First-principles data

* ThCr2Si2-type Rh<sub>2</sub>BaAs<sub>2</sub>, geometry optimized at the r²SCAN level: DFT-PBEsol specific Sharvin conductance, (001) plane 0.462 ×10¹⁵ S/m², specific Sharvin conductance, (100) plane 0.514 ×10¹⁵ S/m², specific Sharvin conductance, (110) plane 0.533 ×10¹⁵ S/m², specific Sharvin conductance, (101) plane 0.521 ×10¹⁵ S/m², specific Sharvin conductance, (111) plane 0.536 ×10¹⁵ S/m²
* Cu3Ti-type SnCu<sub>3</sub>, r2SCAN-relaxed structure, a < c < b: r2SCAN+SOC specific Sharvin conductance, (001) plane 0.728 ×10¹⁵ S/m², specific Sharvin conductance, (100) plane 0.741 ×10¹⁵ S/m², specific Sharvin conductance, (010) plane 0.789 ×10¹⁵ S/m², specific Sharvin conductance, (110) plane 0.790 ×10¹⁵ S/m², specific Sharvin conductance, (101) plane 0.778 ×10¹⁵ S/m², specific Sharvin conductance, (011) plane 0.750 ×10¹⁵ S/m²
* VCoB3 [Cmcm], r2SCAN structure, axes c < a < b: DFT-PBEsol specific Sharvin conductance, (111) plane 0.609 ×10¹⁵ S/m²
* AuCu3-type YSn3 [Pm-3m]: DFT-HSE06 (remark: not checked against measurements) specific Sharvin conductance, (001) plane 0.840 ×10¹⁵ S/m², specific Sharvin conductance, (110) plane 0.810 ×10¹⁵ S/m², specific Sharvin conductance, (111) plane 0.804 ×10¹⁵ S/m², ballistic conductance per area, mean over all planes 0.822 ×10¹⁵ S/m²
* Al<sub>4</sub>Sr<sub>10</sub>Si<sub>6</sub>O [No. 71], relaxed using the r2SCAN functional, a the shortest axis and c the longest: DFT-HSE06 specific Sharvin conductance, (001) plane 0.0104 ×10¹⁵ S/m², specific Sharvin conductance, (100) plane 0.126 ×10¹⁵ S/m², specific Sharvin conductance, (010) plane 0.00831 ×10¹⁵ S/m², specific Sharvin conductance, (110) plane 0.118 ×10¹⁵ S/m², specific Sharvin conductance, (101) plane 0.122 ×10¹⁵ S/m², specific Sharvin conductance, (011) plane 0.00969 ×10¹⁵ S/m²
* theta-copper dialuminide [No. 140]: r2SCAN+SOC (remark: not checked against measurements) specific Sharvin conductance, (001) plane 1.10 ×10¹⁵ S/m², specific Sharvin conductance, (100) plane 0.931 ×10¹⁵ S/m², specific Sharvin conductance, (110) plane 0.892 ×10¹⁵ S/m², specific Sharvin conductance, (101) plane 0.977 ×10¹⁵ S/m², specific Sharvin conductance, (111) plane 0.970 ×10¹⁵ S/m², ballistic conductance per area, mean over all planes 0.959 ×10¹⁵ S/m²
* beta-BiPd, r2SCAN-optimized geometry with lattice parameters b < a < c: DFT-r2SCAN specific Sharvin conductance, (111) plane 0.519 ×10¹⁵ S/m²
* HfRh3 [Pm-3m]: DFT-r2SCAN (remark: not checked against measurements) specific Sharvin conductance, (001) plane 0.991 ×10¹⁵ S/m², specific Sharvin conductance, (110) plane 1.00 ×10¹⁵ S/m², specific Sharvin conductance, (111) plane 1.03 ×10¹⁵ S/m², ballistic conductance per area, mean over all planes 1.01 ×10¹⁵ S/m²
* SnAgLi<sub>2</sub> [No. 216]: DFT-PBEsol (remark: not checked against measurements) specific Sharvin conductance, (001) plane 0.626 ×10¹⁵ S/m², specific Sharvin conductance, (110) plane 0.623 ×10¹⁵ S/m², specific Sharvin conductance, (111) plane 0.637 ×10¹⁵ S/m², ballistic conductance per area, mean over all planes 0.629 ×10¹⁵ S/m²
* V3CP [Cmcm], r2SCAN structure, axes a < c < b: DFT-r2SCAN specific Sharvin conductance, (111) plane 0.692 ×10¹⁵ S/m²
* Ir<sub>3</sub>Li [No. 44], r2SCAN-relaxed structure, a < c < b: r2SCAN+SOC specific Sharvin conductance, (001) plane 0.738 ×10¹⁵ S/m², specific Sharvin conductance, (100) plane 1.10 ×10¹⁵ S/m², specific Sharvin conductance, (010) plane 0.633 ×10¹⁵ S/m², specific Sharvin conductance, (110) plane 1.08 ×10¹⁵ S/m², specific Sharvin conductance, (101) plane 1.02 ×10¹⁵ S/m², specific Sharvin conductance, (011) plane 0.744 ×10¹⁵ S/m²
* titanium aluminium carbide 312 MAX phase: DFT-r2SCAN (remark: not checked against measurements) specific Sharvin conductance, (0001) plane 0.169 ×10¹⁵ S/m², specific Sharvin conductance, (10-10) plane 0.451 ×10¹⁵ S/m², specific Sharvin conductance, (11-20) plane 0.437 ×10¹⁵ S/m², specific Sharvin conductance, (10-11) plane 0.448 ×10¹⁵ S/m², ballistic conductance per area, mean over all planes 0.373 ×10¹⁵ S/m²
* rubidium-intercalated graphite (RbC<sub>8</sub>), relaxed using the r2SCAN functional, a the shortest axis and c the longest: DFT-PBEsol specific Sharvin conductance, (111) plane 0.412 ×10¹⁵ S/m²
* LaNiIn4 [Cmcm], r2SCAN structure, axes a < c < b: DFT-r2SCAN specific Sharvin conductance, (111) plane 0.424 ×10¹⁵ S/m²
* CrB-type SrSi [Cmcm], r2SCAN structure, axes c < a < b: r2SCAN+SOC specific Sharvin conductance, (111) plane 0.196 ×10¹⁵ S/m²
* D03 AlCu<sub>3</sub>, geometry optimized at the r²SCAN level: LAK (remark: the lattice has imaginary phonons at 295 K in one or more functionals) specific Sharvin conductance, (001) plane 1.03 ×10¹⁵ S/m², specific Sharvin conductance, (110) plane 1.02 ×10¹⁵ S/m², specific Sharvin conductance, (111) plane 1.08 ×10¹⁵ S/m²